## MnPd6Al5 (space group Cmmm)
DFT-r2SCAN results
states at the Fermi level per eV per atom of its element (Mn 3d): 0.25
states at the Fermi level per eV per atom of its element (Pd 4d): 0.20
states at the Fermi level per eV per atom of its element (Al 3p): 0.31

## tetragonal PtZr2Mg (space group P4mm)
DFT-r2SCAN results
colour CIELAB (L*): 82
colour CIELAB (a*): 0.00
colour CIELAB (b*): 2
colour CIELAB (C*): 2

## orthorhombic Pt10YCa (space group Pmmm)
DFT-r2SCAN results
interband ε2 (0.5 eV): 98
interband ε2 (0.75 eV): 53
interband ε2 (1 eV): 57
interband ε2 (1.25 eV): 37
interband ε2 (1.5 eV): 29
interband ε2 (2 eV): 20

## Hf2Zr4C3Sb3 (space group C2/c)
DFT-r2SCAN results
states at Fermi level with spin-orbit coupling: 0.46 per eV per atom

## orthorhombic Al2RaS4 (space group Cccm)
DFT-HSE06 results
calculated band gap: 4.9 eV

## orthorhombic Cu3Ca2P4 (space group Ibam)
DFT-r2SCAN results
absorption of a small sphere in water (400 to 700 nm): 10 μm²/μm³
absorption of a small sphere in water (700 to 1350 nm): 9.0 μm²/μm³

## orthorhombic PdSe8Cl2 (space group Pbca)
r2SCAN+rVV10 results
mean Bader charge (Pd): 0.44 e
mean Bader charge (Se): 0.07 e
mean Bader charge (Cl): -0.51 e

## monoclinic CaSiN2 (space group P21/c)
DFT-r2SCAN results
bulk over shear modulus: 3.08
longitudinal sound speed: 7.39 km/s
transverse sound speed: 3.52 km/s
mean sound speed: 3.95 km/s
Debye temperature: 506 K
minimum lattice thermal conductivity: 1.5 W/(m K)